Computed values

monoclinic GaZn₂AgSe₄ (space group Pm, monoclinic) | r²SCAN | one-dimensional r.m.s. amplitude of vibration of silver atoms at 298 K 0.189 Å | one-dimensional r.m.s. amplitude of vibration of zinc atoms at 298 K 0.129 Å | one-dimensional r.m.s. amplitude of vibration of gallium atoms at 298 K 0.110 Å | one-dimensional r.m.s. amplitude of vibration of selenium atoms at 298 K 0.119 Å
SrAg2SiS4 (space group I222) | r²SCAN | one-dimensional r.m.s. amplitude of vibration of silver atoms at 298 K 0.162 Å | one-dimensional r.m.s. amplitude of vibration of strontium atoms at 298 K 0.128 Å | one-dimensional r.m.s. amplitude of vibration of silicon atoms at 298 K 0.096 Å | one-dimensional r.m.s. amplitude of vibration of sulfur atoms at 298 K 0.112 Å
orthorhombic Ga₂Se₂S (space group Imm2, orthorhombic) | r²SCAN+rVV10 | one-dimensional r.m.s. amplitude of vibration of gallium atoms at 298 K 0.106 Å | one-dimensional r.m.s. amplitude of vibration of selenium atoms at 298 K 0.102 Å | one-dimensional r.m.s. amplitude of vibration of sulfur atoms at 298 K 0.118 Å
monoclinic VCsP₂S₇ (space group C2, monoclinic) | r²SCAN | one-dimensional r.m.s. amplitude of vibration of cesium atoms at 298 K 0.210 Å | one-dimensional r.m.s. amplitude of vibration of vanadium atoms at 298 K 0.129 Å | one-dimensional r.m.s. amplitude of vibration of phosphorus atoms at 298 K 0.123 Å | one-dimensional r.m.s. amplitude of vibration of sulfur atoms at 298 K 0.146 Å